MoCp adsorbed on Si-terminated hexagonal MoSi2(10-11) was studied in r2SCAN+rVV10//rev-vdW-DF2 (remark: the same calculation in rev-vdW-DF2 missed its lab check), where its formation energy with Mo(s), CH$_4$(g) and H$_2$(g) as reference states equals 4.77 eV. CH$_3$O adsorbed on Mo(110) already carrying 10.7 F adatoms per square nanometre (surface cell area 1.12 nm²) was studied in r2SCAN+rVV10//rev-vdW-DF2 (remark: the same calculation in rev-vdW-DF2 missed its lab check on clean surfaces; the layer has a lower arrangement that the search missed), where its ΔE$_f$ (vs. CH$_4$(g), H$_2$O(g), H$_2$(g)) equals -0.55 eV and its change in adsorption energy relative to the clean surface (positive = weaker binding) equals 0.02 eV. Within rev-vdW-DF2, SiHCl adsorbed on Si-terminated MnP-type RhSi(011) (axes b < a < c) (remark: this method missed its lab check) is found to have a ΔE$_f$ (vs. SiH$_4$(g), HCl(g), H$_2$(g)) of -1.95 eV. amorphous gallium zinc oxide (Ga:Zn = 2:1 in atomic ratio) with interstitial fluorine (fluoride site in the -1 state, F bound to 2 Ga (1.93, 1.99 Å), E$_F$ at the CB edge, ref. ½F$_2$) was studied in r2SCAN (remark: a learned potential made the glass; not checked against measurements; one site in one model), where its formation energy at charge -1 equals -3.45 eV. Within HISS, interstitial O near the interface of amorphous SiO2 on amorphous InGaZnO4 (3.2 Å into the amorphous InGaZnO4 from interface 2, bonded to 2 In + 1 O at charge +1, bonded to 3 In + 1 Zn at charge -2, Fermi level at the VBM of amorphous InGaZnO4, against O2 molecules) (remark: one site in one model; includes a wider rearrangement of the stack; not checked against measurements) is found to have a formation energy of the defect with charge q = +1 of -1.53 eV and a formation energy of the defect with charge q = 0 of 0.52 eV. Within optB88-vdW//rev-vdW-DF2, Ti(CH3CH(CH3)OH)(CH3CH(CH3)O)(NH2) adsorbed on N/Ti-terminated TiN(100) (remark: the same calculation in rev-vdW-DF2 missed its lab check) is found to have a formation energy referenced to solid Ti and gas-phase CH$_4$, H$_2$O, NH$_3$ and H$_2$ of 0.25 eV. O-site N in amorphous In-Zn mixed oxide ([In]:[Zn] = 1:3) (former O site (originally 3 × Zn at 1.95/1.99/2.04 Å, 1 × In at 2.08 Å), E$_F$ at CB edge, vs. 1/2 N$_2$ and 1/2 O$_2$) was studied in HSE06 (remark: a learned potential made the glass; not checked against measurements, and a related check on crystals missed; one site in one model; may include the glass's own relaxation), where its formation energy at charge +1 equals 5.07 eV and its formation energy at charge -1 equals 4.04 eV. the O-site F dopant in amorphous InGaZnO (In/Ga/Zn = 5/1/3) (O site originally coordinated by Zn (2.10 Å) and three In (2.10, 2.12, 2.33 Å), E$_F$ at the CBM, referenced to ½F$_2$ and ½O$_2$) was studied in HISS (remark: a learned potential made the glass; not checked against measurements; one site in one model; the ion has left its site, so it's more like an interstitial near a neutral vacancy), where its formation energy at charge -1 equals 0.25 eV. CH$_2$CHCC on Cu(111) was studied in rev-vdW-DF2 (remark: this method missed its lab check), where its reaction energy of formation from gaseous CH$_4$ and gaseous H$_2$ equals 6.08 eV. SiBr2N(CH3)2 adsorbed on Si-terminated ZrSi2(021) (axes c < a < b) was studied in rev-vdW-DF2 (remark: this method missed its lab check), where its formation energy relative to CH$_4$(g), NH$_3$(g), SiH$_4$(g), HBr(g) and H$_2$(g) equals -1.52 eV. interstitial hydrogen near the GeO$_2$/Ge(001) heterointerface (4.2 Å into the Ge from interface 1, bonded to 2 Ge at charge +1, bonded to 1 Ge at charge -1, Fermi level at the VBM of Ge, against H2 molecules) was studied in HISS (remark: one site in one model; not checked against measurements), where its formation energy of the defect with charge q = +1 equals 1.04 eV and its formation energy of the defect with charge q = 0 equals 1.62 eV. NH$_2$NH on the (111) surface of iridium precovered with 7.8 NH species per nm² (surface cell area 1.03 nm²) was studied in rev-vdW-DF2 (remark: this method missed its lab check on clean surfaces; the layer rearranges into a higher form than its reference, and a lower one may exist), where its reaction energy of formation from gaseous NH$_3$ and gaseous H$_2$ equals 1.62 eV and its change in adsorption energy relative to the clean surface (positive = weaker binding) equals 1.28 eV. CCHCO on Ru(0001) was studied in RPBE//rev-vdW-DF2 (remark: the same calculation in rev-vdW-DF2 missed its lab check), where its ΔE$_f$ (vs. CH$_4$(g), H$_2$O(g), H$_2$(g)) equals 4.44 eV. Within HSE06 (relaxed in HSE06), interstitial F in amorphous In-Zn oxide (In:Zn = 5:1) (mean over sites, Fermi level at the conduction band minimum, against ½F2) (remark: a learned potential made the glass; not checked against measurements) is found to have a formation energy at charge -1 of -2.79 eV. O_i defect in amorphous In-Ga-Zn oxide, cation ratio In:Ga:Zn = 10:1:1 (at a site where it rests at charge 0 as a peroxide ion, with O bonded to In at 2.29 Å, In at 2.37 Å, and O bonded to Zn at 2.07 Å, In at 2.18 Å, In at 2.30 Å, Fermi level at the conduction band minimum, against ½O2) was studied in DD-PBE0 (remark: a learned potential made the glass; not checked against measurements, and a related check on crystals missed; one site in one model), where its formation energy at charge 0 equals 1.12 eV and its formation energy at charge -2 equals -0.78 eV. interstitial H in amorphous InGaZnO4 of low density (5.53 g/cm³) (mean over 3 sites with 1 Ga + 1 Zn around the site, Fermi level at the conduction band minimum, against ½H2) was studied in HSE06 (remark: a learned potential made the glass; not checked against measurements), where its ΔE$_f$ for q = -1, considering only hydridic H for q = -1 equals 0.88 eV. cyclo-CCCH$_2$CHCCHCHCH$_2$ adsorbed on Rh(211) was studied in r2SCAN+rVV10//rev-vdW-DF2 (remark: the same calculation in rev-vdW-DF2 missed its lab check; the slab's lower magnetic state isn't used), where its reaction energy of formation from gaseous CH$_4$ and gaseous H$_2$ equals 8.10 eV. Within DD-PBE0, the O-site F dopant in amorphous InGaZnO (In/Ga/Zn = 4/1/1) (original O coordination: 1 Ga at 2.00 Å, 1 Zn at 2.07 Å, 2 In at 2.27 and 2.30 Å, electron chemical potential at the CBM, referred to half a molecule each of F$_2$ and O$_2$) (remark: a learned potential made the glass; not checked against measurements; one site in one model) is found to have a formation energy at charge +1 of -1.37 eV. O-site N in amorphous Ga-Zn mixed oxide ([Ga]:[Zn] = 1:5) (O position with first-shell Ga at 1.82, 1.84 Å and Zn at 1.98 Å in the undefected host, E$_F$ at the CB minimum, (1/2)N$_2$ and (1/2)O$_2$ as energy references) was studied in r2SCAN (remark: a learned potential made the glass; not checked against measurements, and a related check on crystals missed; one site in one model), where its formation energy at charge -1 equals 3.77 eV. CHCHN adspecies on the Si termination of NiSi$_2$(111) was studied in r2SCAN+rVV10//rev-vdW-DF2 (remark: the same calculation in rev-vdW-DF2 missed its lab check), where its ΔE$_f$ (vs. CH$_4$(g), NH$_3$(g), H$_2$(g)) equals 3.19 eV. interstitial C near the SiO$_2$/4H-SiC interfaces on both polar faces (2.1 Å into the amorphous SiO2 from interface 1, the Si face, (0001), of 4H-SiC against SiO2, bonded to 1 O at charge +2, bonded to 1 H + 1 O + 1 Si at charge -1, Fermi level at the VBM of 4H-SiC, against graphite) was studied in r2SCAN (remark: one site in one model; the defect moves or rebonds away from this site; not checked against measurements), where its formation energy of the defect with charge q = 0 equals 2.78 eV and its formation energy of the defect with charge q = -1 equals 5.87 eV. a Si vacancy near the interface of SiO2 on Si(001) under 1.5% biaxial tension (at a depth of 2.1 Å in the Si from interface 1, site bound to 4 Si, Fermi energy at the Si valence band edge, Si as reference state) was studied in HISS (remark: one site in one model; a lower state of another sort isn't counted; not checked against measurements), where its formation energy of the defect with charge q = -1 equals 3.59 eV. Within optB88-vdW//rev-vdW-DF2, adsorbed MoO(NH)(OH) on β-phase Mo$_2$N(001) with a mixed Mo–N termination (remark: the same calculation in rev-vdW-DF2 missed its lab check) is found to have a formation energy w.r.t. Mo(s) + NH$_3$(g) + H$_2$O(g) + H$_2$(g) of -2.65 eV. W(OH)* on Si-terminated t-WSi$_2$(112) was studied in r2SCAN+rVV10//rev-vdW-DF2 (remark: the same calculation in rev-vdW-DF2 missed its lab check), where its formation energy with W(s), H$_2$O(g) and H$_2$(g) as reference states equals -0.63 eV.